* Pca2₁ HfO2 with 18.8% Sb on cation sites, compensated by vacancies on 4.69% of O sites, stress-free, single Hf26Sb6O61 special quasirandom structure, lowest-barrier path found without constraints for polarization reversal in 32 formula units: HSE06 on r2SCAN+rVV10 geometries (remark: not checked against measurements) barrier height for polarization switching 42.8 meV per formula unit
* 5-atom Rh nanocluster on a single-layer 1T-PtSe2 nanosheet, lowest-energy structure found, unreacted with the surface: r2SCAN+rVV10 (remark: this method missed its lab check; rests on an intact structure that is metastable against reacting with the surface) cluster binding energy per atom vs. separated adatoms on the surface (positive = bound) 0.78 eV, adatom detachment energy (one atom, final state an isolated adatom) 1.25 eV, energy per atom above the bulk-metal reference 2.07 eV, E_b = (E_slab + n E_atom − E_cluster/slab)/n 3.72 eV, dissociation energy into adsorbed 3-atom and 2-atom clusters 2.08 eV
* wurtzite GaN in P63mc, Ni on Ga's site, charge -1, spin 1, about C1 symmetry, nucleus: Ga with 4 N at 1.90 to 1.96 Å, 3.15 Å from the atom with the most spin: r2SCAN on HSE06 geometries C_Q(⁶⁹Ga) -11.6 MHz, N↑ − N↓ in the atom's Voronoi cell 0.004 electrons
* bare rutile SnO2(110), reaction Sn(HCOO)3* + HCOOH(g) → Sn(HCOO)4* + H* (on O) at a top Sn atom (originally bonded to 5 O), 1.29 nm² cell: ωB97M-V//r2SCAN+rVV10 (remark: not checked against measurements; a state may be metastable; sensitive to the slab's thickness; the last uptake includes an O atom's return to its site) ΔE_uptake of the ligand 0.08 eV
* monoclinic ZrHfO4 in Pc, No. 7, C dopant on an O site adjacent to a N dopant on an O site, polar orthorhombic phase, Hf and Zr in alternate (001) planes, charge +3, on the O site with 2 Hf at 2.04 to 2.13 Å and 1 Zr at 2.17 Å and the O site with 2 Hf at 2.13 to 2.25 Å and 2 Zr at 2.13 to 2.26 Å, atom: C with 1 N at 1.31 Å, 1 O at 1.38 Å, 2 Hf at 2.32 to 2.57 Å and 1 Zr at 2.50 Å, part of the defect: r²SCAN ground-state q_Bader(C) 0.80 e
* abstraction saddle point of the gas-phase reaction NbF5 + CH3 → NbF4 + CH3F, on the S = 1/2 spin surface: ωB97X-D3(BJ) unsigned imaginary frequency ν_i 1073 cm⁻¹, length of the additional Nb-C bond between the two reactants 3.48 Å, order of the additional niobium-carbon bond between the two reacting species from Mayer analysis 0.31, Hirshfeld partial charge summed over the first reactant's atoms -0.21 e, fragment spin population of reactant 1 0.53
* OH-terminated amorphous HfO2 (6.7 OH nm⁻²), reaction O-[C6H11]* + HfCl4 → O-HfCl3* + [C6H11]Cl at a full inhibitor layer of 3-hexyne (bound by hexyne + H* → C6H11*; 2.5 per nm²), less one molecule per cell,, 1.19 nm² supercell, gas pressure 10 Pa: transition-state theory on ωB97M-V//r2SCAN+rVV10 (remark: not checked against measurements; one patch of a glass that a learned potential made; with estimated vibrations) log10 of the site-normalised net rate (s⁻¹) at 150 °C, parallel reactions not considered -12.1, log10 of the site-normalised net rate (s⁻¹) at 250 °C, parallel reactions not considered -7.3, log10 of the site-normalised net rate (s⁻¹) at 350 °C, parallel reactions not considered -4.0
* initially bare Ru(0001), after adsorbing 23.8 O per nm², reaction O(g) → O(surface), 0.76 nm² cell: r2SCAN+rVV10 (remark: this method missed its lab check; a rebuilt layer, which a real surface needn't reach; r2SCAN+rVV10's magnetism here may be an artefact) cumulative average reaction energy up to this coverage, starting from zero -4.66 eV
* 3C-SiC in F-43m, interstitial N, 3C polytype, charge +2, spin 1/2, about C2v symmetry: HSE06 N↑ − N↓ summed over all C atoms 0.34 electrons, N↑ − N↓ summed over all N atoms 0.50 electrons, N↑ − N↓ summed over all Si atoms 0.17 electrons
* peroxo defect of charge +2 arising from hole self-trapping in noncrystalline In-Ga oxide (In:Ga molar ratio 3:1): HSE06 (relaxed in HSE06) (remark: a learned potential made the glass; not checked against measurements, and a related check on crystals missed) standard deviation over sites at the top of the valence band of the effective correlation energy U 0.37 eV
* Ru substituting for Ir at the Σ3 (111)[1-10] symmetric tilt grain boundary in CsCl-type IrAl, one solute atom per 0.62 nm²: RPBE (remark: not checked against measurements; the fracture surfaces are metastable) Rice-Wang change in work of separation per solute atom, solute at its most stable site on either fracture surface (negative if embrittling) 0.13 eV
* dissociation of an isolated FeH(CO)2 molecule into Fe(CO)2 and H⁻ upon capture of a free electron: r2SCAN-D4//ωB97X-D3(BJ) (remark: not checked against measurements; the double hybrid and the other functionals disagree; a ground state's spin is unsure) thermochemical threshold E_th(0 K) 1.85 eV
* cubic ZrB12 in Fm-3m, No. 225, r²SCAN geometry: r2SCAN + Boltzmann transport with a constant relaxation time (remark: this method missed its lab check on Hall coefficients for a constant mean free path) ordinary R_H (295 K, B → 0) -2.43 ×10⁻¹⁰ m³/C
* In-doped Si3Ge (P-4m2, 1.5×10²¹ cm⁻³, 12.5% of Ge sites substituted), neutral dopants arranged periodically in an ordered alloy, fixed undoped r2SCAN cell, without spin-orbit interaction: r²SCAN (remark: the same calculation in HSE06 missed its lab check) theoretical change in E_g with doping (host-like valence edge to host-like conduction edge) -0.178 eV
* reaction MoCp(CO)2(NO)* + O* → MoCp(CO)(NO)* + CO2* on Mo(110): r2SCAN+rVV10//rev-vdW-DF2 (remark: the same calculation in rev-vdW-DF2 missed its lab check; only an estimate, as no saddle converged) barrier height from the separately adsorbed reactants 2.36 eV
* the gas-phase dissociative electron attachment e⁻ + SiFClI → SiFI⁻ + Cl: B2GP-PLYP-D3(BJ)//ωB97X-D3(BJ) (remark: not checked against measurements) thermochemical threshold E_th(0 K) 1.71 eV
* amorphous oxide of In and Zn in the atomic ratio 5:1, O atom (bonded to 3 In and 1 Zn; to 2 In and 2 Zn without the defect; 2.89 Å from the defect) at an O vacancy holding two H (charge +2; as one H on metal and a hydroxyl; the missing O was bonded to 4 In and 1 Zn; nearest metals Zn at 2.0 Å, In at 2.3 Å, In at 2.6 Å, In at 2.7 Å and In at 2.8 Å): r²SCAN (remark: not checked against measurements; a learned potential made the glass; without the cell's charged background, about 0.2 eV higher per unit of positive charge; with the core hole its sign may differ) initial-state contribution to the O 1s binding energy shift from the average over O atoms in the defect-free film 0.01 eV, initial-state chemical shift of the O 1s XPS binding energy from the same atom's defect-free value 0.13 eV
* initially bare α-quartz SiO2(0001), closed by siloxane bridges, after adsorbing 7.0 HF per nm², reaction HF(g) → HF(surface, split or whole), 1.44 nm² cell: RPBE//r2SCAN+rVV10 (remark: not checked against measurements; a rebuilt layer, which a real surface needn't reach) cumulative average reaction energy up to this coverage, starting from zero -0.92 eV, interval-averaged reaction energy (coverage from 4.9/nm² to the current coverage) -0.43 eV
* gaseous SiH3(SH)⁺, doublet, cation of: (sulfanyl)silane: ωB97X-D3(BJ) center-to-ligand Si-H separation 1.467 Å, Si–S separation 2.265 Å, minimum H-Si-H angle 116 °, maximum H-Si-H angle 117 °, smallest H–Si–S bond angle 100 °, largest hydrogen–silicon–sulfur bond angle 102 °
* Mo8P5 in Pm: RPBE//rev-vdW-DF2 (remark: not checked against measurements) free energy of formation from the elements (solid Mo + black phosphorus) at 200 °C, harmonic approximation -0.483 eV atom⁻¹, free energy of formation from the elements (solid Mo + black phosphorus) at 300 °C, harmonic approximation -0.481 eV atom⁻¹, free energy of formation from the elements (solid Mo + black phosphorus) at 400 °C, harmonic approximation -0.479 eV atom⁻¹
* amorphous InGaZnO4 with a low mass density of 4.75 g cm⁻³, In atom (bonded to 6 O at 2.08 to 2.32 Å), quenched, defect-free, sample ID 8: r²SCAN (remark: such values missed their lab check, which had only other elements; a learned potential made the glass) QCC C_Q for In-115 176 MHz, asymmetry η_Q of the quadrupole coupling tensor 0.20
* clean Cu(111), inhibitor layer of aniline (bound by aniline → C6H6N* + ½ H2), slab cell with a surface area of 1.48 nm²: optB88-vdW//r2SCAN+rVV10 (remark: r2SCAN+rVV10 missed its lab check on layers' densities and losses) stepwise reaction energy per added molecule for a coverage increase from 4 to 4.7 molecules/nm² 0.04 eV
* complexation equilibrium [Pt(H2O)4]²⁺ + C3H3N2⁻ ⇌ [Pt(C3H4N2)(OH)(H2O)2]⁺ + H2O in water, ligand, in any protonation state: imidazole: ωB97M-V/SMD//B3LYP-D4 with 12 explicit outer waters (remark: this method missed its lab check; the method's mean absolute error on like measurements is 1.8 log units) log₁₀ K_bind (25 °C) 26.0, standard Gibbs energy of reaction (Δ_rG°) at 25 °C -148.5 kJ/mol
* amorphous oxide of In and Zn in the atomic ratio 1:1, In atom (neighbours O at 2.08, 2.12, 2.15, 2.20 and 2.23 Å; H at 2.22 Å; nearest metal Zn at 2.93 Å; 2.22 Å from the defect) at interstitial H (charge 0; as H on metal; nearest metals Zn at 1.7 Å, In at 2.2 Å, Zn at 2.3 Å, In at 2.6 Å and Zn at 2.9 Å): HSE06 on r2SCAN geometries (remark: a learned potential made the glass; the structure isn't a minimum in HSE06; this form is never the stable one in HSE06) s-orbital spin population in the atom's PAW sphere -0.007 electrons, p-projected spin density integrated over the atomic PAW sphere -0.002 electrons, d spin density integrated over the atom's PAW sphere 0.009 electrons